AlN(0001) surface terminated by NH2 on three quarters of the top Al and by NH3 on the remaining quarter, reaction Mo(C6H6)2 → Mo(C6H6)* + C6H6, supercell area of 1.00 nm² / optB88-vdW//r2SCAN+rVV10 (remark: r2SCAN+rVV10 missed its lab check on barriers; a lower path may exist; from a constrained structure, not a true saddle; the polar slab has an unscreened field) / ΔE‡ (from the adsorbed state): 1.82 eV
Cl-covered Si(001)-2×1, with one Ge atom just under the site, reaction H(g) + Cl* → HCl(g) (abstraction by a radical) at a surface Si atom, 2.36 nm² cell / rev-vdW-DF2//r2SCAN+rVV10 (remark: r2SCAN+rVV10 missed its lab check on barriers) / transition-state energy relative to the adsorbed state: 0.13 eV / ETS relative to separated reactants: 0.08 eV / reverse barrier height with respect to the products in their adsorbed state: 0.77 eV / energetic span of the reaction path, desorption included (largest rise from any state to a later one): 0.21 eV
a-Si3N4 surface bearing 4.3 NH2 groups and 4.3 NH groups per nm², reaction N-H* + AlEt3 → N-AlEt2* + C2H6 (AlEt3 = triethylaluminium), supercell area of 1.16 nm² / optB88-vdW//r2SCAN+rVV10 (remark: r2SCAN+rVV10 missed its lab check on barriers; its edge-sharing tetrahedra may be unusually reactive; one patch of a glass that a learned potential made; the slab has a lower form) / ΔE‡ (from the adsorbed state): 1.02 eV / ETS relative to the separated reactants: -0.85 eV
ZnF2 (110) surface, ligand transfer F* + BCl3 → Cl* + BFCl2, which hands Cl to a top Zn atom (originally bonded to 5 F), cell area 1.65 nm² / rev-vdW-DF2//r2SCAN+rVV10 (remark: r2SCAN+rVV10 missed its lab check on barriers; no saddle was found) / ΔE‡ relative to the adsorbed state: 0.22 eV / effective barrier including desorption, defined as the largest rise from any state to a later state: 0.22 eV
silicon-rich hydrogenated amorphous silicon nitride (SiN:H) with 13% H (modelled as Si52N56H16), reaction Si-N + H2O → Si-OH + H-N of one molecule with one Si-N bond, at the bond with the lowest transition state found / rev-vdW-DF2 on r2SCAN+rVV10 geometries (remark: barely checked against measurements; the glass is a bond-switching model; probably about 0.2 eV too low, to judge by coupled cluster on molecules) / activation energy relative to the molecule's lowest-energy state next to the bond: 0.43 eV
TiN(111), with a full layer of NH in the places of the next N, reaction N-H* + HfCl4 → N-HfCl3* + HCl (first ligand exchange), 0.93 nm² cell / r2SCAN+rVV10 (remark: this method missed its lab check on barriers) / transition-state energy relative to the adsorbed state: 0.41 eV / ETS relative to separated reactants: -1.14 eV / reverse barrier height with respect to the products in their adsorbed state: 0.50 eV / energetic span of the reaction path, desorption included (largest rise from any state to a later one): 0.44 eV
H-covered GaN(0001), strained by −1.5% in its plane, reaction H* + H* → H2(g) (recombinative desorption) at two neighbouring top atoms (Ga-H and Ga-H), H adatoms at 0.75 per surface atom, 1.02 nm² cell / ωB97M-V//r2SCAN+rVV10 (remark: r2SCAN+rVV10 missed its lab check on barriers) / activation energy: 2.92 eV / reverse barrier height with respect to the products in their adsorbed state: 0.46 eV
amorphous SiO2 with 4.1 OH per nm², carrying the product of O-H* + RuCp2 → O-Ru(C5H5)* + CpH, reaction Ru(C5H5)* + H2 → RuH(C5H5)* + H* (with that H on an atom that held the fragment), supercell area of 1.45 nm² / optB88-vdW//r2SCAN+rVV10 (remark: not checked against measurements; one patch of a glass that a learned potential made; the precursor's own reaction is doubtful; the slab has a lower form) / ΔE‡ (from the adsorbed state): 0.91 eV / ETS relative to the separated reactants: 0.59 eV / reaction energy with the products still adsorbed, referenced to the separated reactants: 0.51 eV
Si(100)-(2×1) with each dimer carrying OH on one atom and H on the other, OH always on the same side of the row, reaction O-H* + MoO2Cl2 → O-MoO2Cl* + HCl (first ligand exchange), surface supercell of 1.18 nm² / HSE06-D3(BJ)//r2SCAN+rVV10 (remark: r2SCAN+rVV10 missed its lab check on barriers) / transition-state energy relative to the adsorbed state: 0.75 eV / ETS relative to separated reactants: -0.30 eV / reverse barrier height with respect to the products in their adsorbed state: 0.16 eV / energetic span of the reaction path, desorption included (largest rise from any state to a later one): 0.75 eV
H-covered Si(001)-2×1 with unrebonded SB steps, reaction Cl(g) + H* → HCl(g) (abstraction by a radical) at a surface Si atom at a step's edge, 4.73 nm² cell / rev-vdW-DF2//r2SCAN+rVV10 (remark: r2SCAN+rVV10 missed its lab check on barriers; a barrierless path may exist; an electron probably moves on adsorption; other bonds change too; the surface has already gained unpaired spins) / transition-state energy relative to the adsorbed state: 0.88 eV
a-MoO3 with 4.1 OH/nm² (Mo native oxide model), reaction O-H* + MoO2(acac)2 → O-MoO2(acac)* + Hacac (MoO2(acac)2 = bis(acetylacetonato)dioxomolybdenum), supercell area of 1.46 nm² / HSE06-D3(BJ)//r2SCAN+rVV10 (remark: r2SCAN+rVV10 missed its lab check on barriers; from a constrained structure, not a true saddle; one patch of a glass that a learned potential made) / ΔE‡ (from the adsorbed state): 1.50 eV / ETS relative to the separated reactants: -0.18 eV
Nb(110) with a terrace Cl density of 3.3 per nm², etch step *NbCl + *Cl → NbCl2(g) (the Nb is an adatom, and takes Cl from the terrace), cell area 1.23 nm² / rev-vdW-DF2//r2SCAN+rVV10 (remark: not checked against measurements; its electronic state is in doubt; the saddle may be that of another motion) / activation energy: 0.42 eV / energy barrier of the back reaction from the adsorbed products: 0.19 eV
beta-ZrF4 (100), ligand transfer F* + SiHCl(CH3)2 → Cl* + SiHF(CH3)2, which hands Cl to a top Zr atom (originally bonded to 6 F), cell area 1.54 nm² / r2SCAN+rVV10 (remark: this method missed its lab check on barriers) / ΔE‡ relative to the adsorbed state: 0.87 eV / transition state energy with respect to the separated reactants: -0.07 eV / energy barrier of the back reaction from the adsorbed products: 0.90 eV / effective barrier including desorption, defined as the largest rise from any state to a later state: 0.87 eV
bare W(110) surface, reaction Ti(NMe2)4 → Ti(NMe2)3* + NMe2* (Ti(NMe2)4 = tetrakis(dimethylamido)titanium), supercell area of 1.13 nm² / optB88-vdW//r2SCAN+rVV10 (remark: r2SCAN+rVV10 missed its lab check on barriers) / ΔE‡ (from the adsorbed state): 0.53 eV / ETS relative to the separated reactants: -2.71 eV
H-precovered Si(001)-(2×1), reaction site excepted, with one Sn atom as the nearest non-bonded top-layer neighbour of like type, reaction SiHCl3(g) → SiHCl2* + Cl* (dissociative adsorption) at the two atoms of one dimer (bare Si and bare Si), surface supercell of 2.36 nm² / r2SCAN+rVV10 (remark: this method missed its lab check on barriers) / transition-state energy relative to the adsorbed state: 0.17 eV / ETS relative to separated reactants: -0.20 eV / reverse barrier height Eb,rev: 2.23 eV / energetic span δE, max(Ej − Ei) with state j after state i: 0.17 eV
a-Al2O3 with a surface OH coverage of 7.2 per nm², reaction C4H4N* + H* → pyrrole at a full inhibitor layer of pyrrole (bound by pyrrole + OH* → C4H4N* + H2O; 2.7 per nm²), supercell area of 1.11 nm² / rev-vdW-DF2//r2SCAN+rVV10 (remark: r2SCAN+rVV10 missed its lab check on layers' densities and losses; one patch of a glass that a learned potential made; the slab has a lower form) / activation barrier: 0.57 eV / ΔE_rxn (adsorbed products): -0.20 eV / reaction energy including product desorption: 0.36 eV / energy required to desorb the gaseous product: 0.56 eV
a-HfO2 with a surface OH coverage of 6.7 per nm², reaction Mo(CO)6 → Mo(CO)5* + CO, supercell area of 1.19 nm² / HSE06-D3(BJ)//r2SCAN+rVV10 (remark: r2SCAN+rVV10 missed its lab check on barriers; one patch of a glass that a learned potential made) / ΔE‡ (from the adsorbed state): 1.21 eV / ETS relative to the separated reactants: 0.24 eV
H-terminated Ge(110) except at the reaction site, reaction SiH3Cl(g) → SiH3* + Cl* (dissociative adsorption) at two bonded surface atoms (bare Ge and bare Ge), surface supercell of 1.36 nm² / HSE06-D3(BJ)//r2SCAN+rVV10 with a ωB97M-V cluster correction (remark: r2SCAN+rVV10 missed its lab check on barriers) / transition-state energy relative to the adsorbed state: 0.60 eV / ETS relative to separated reactants: 0.12 eV / reverse barrier height Eb,rev: 1.82 eV / energetic span δE, max(Ej − Ei) with state j after state i: 0.60 eV
bare Mo(110) surface, reaction Mo(CO)6 → Mo(CO)6* (between the inhibitors) at a full inhibitor layer of (dimethylamino)trimethylsilane (bound by SiMe3(NMe2) → SiC5H14N* + ½ H2; 2.0 per nm²), supercell area of 1.54 nm² / r2SCAN+rVV10 (remark: not checked against measurements; its electronic state is in doubt; the inhibitors move aside, over an unknown barrier; the top may be a constrained point on the way into the layer) / ΔE‡ (from the adsorbed state): 0.61 eV
amorphous TiO2 with 4.1 OH per nm², reaction C4H10O3P* + H2O → BuPO3H2 + OH* at a full inhibitor layer of butylphosphonic acid (bound by BuPO3H2 + OH* → PC4H10O3* + H2O; 3.4 per nm²), 1.46 nm² cell / r2SCAN+rVV10 (remark: this method missed its lab check on layers' densities and losses; an unconfirmed saddle; one patch of a glass that a learned potential made; the products lie above the transition state; the saddle covers only an earlier part of the step; the saddle covers only part of the step; the top comes before the co-reactant splits) / ΔE‡ (from the adsorbed state): 0.69 eV / ETS relative to the separated reactants: 0.01 eV
otherwise hydrogen-terminated diamond(111), reaction C2H2(g) → C2H2* (addition to dangling bonds; one C atom bonds to each site) at two neighbouring top atoms (bare C and bare C), surface supercell of 0.88 nm² / HSE06-D3(BJ)//r2SCAN+rVV10 (remark: r2SCAN+rVV10 missed its lab check on barriers; a spin crossing wasn't calculated; its electronic state is in doubt) / transition-state energy relative to the adsorbed state: 0.08 eV / reverse barrier height Eb,rev: 4.55 eV / energetic span δE, max(Ej − Ei) with state j after state i: 0.08 eV
Cu2O(100) with 5.6 bridging OH per nm² (a model of copper's native oxide), carrying the product of Mo(CO)6 → Mo(CO)5* + CO, reaction Mo(CO)5* + H2 → Mo(CO)4(H2)* + CO, supercell area of 1.43 nm² / optB88-vdW//r2SCAN+rVV10 (remark: not checked against measurements; a lower path may exist; the ligand could probably leave far faster unaided) / ΔE‡ (from the adsorbed state): 1.23 eV / ETS relative to the separated reactants: 1.13 eV
Hf2Si2O5N2 in non-crystalline form, reaction Si-O + H2O → Si-OH + H-O of one molecule with one Si-O bond, attack on Si bonded to 3 O and 1 N, cleaving one typical 1.59 Å bond to O that bridges 2 Si at 171° / r2SCAN+rVV10 (remark: barely checked against measurements; a learned potential made the glass; other bonds change too; probably about 0.2 eV too low, to judge by coupled cluster on molecules; the search is unsure in glasses with a metal; the highest of 2 saddles; includes the molecule's move from another atom, where it may react more easily; the attacked bond doesn't fully break; a higher saddle may lie on the way) / activation energy relative to the molecule's lowest-energy state next to the bond: 2.82 eV
a-Ta2O5 with a surface OH coverage of 4.7 per nm², reaction O-H* + Hf(MeCp)2Me2 → O-Hf(MeCp)Me2* + MeCpH (Hf(MeCp)2Me2 = dimethylbis(methylcyclopentadienyl)hafnium), supercell area of 1.27 nm² / optB88-vdW//r2SCAN+rVV10 (remark: r2SCAN+rVV10 missed its lab check on barriers; one patch of a glass that a learned potential made; the slab has a lower form) / ΔE‡ (from the adsorbed state): 1.30 eV / ETS relative to the separated reactants: -0.28 eV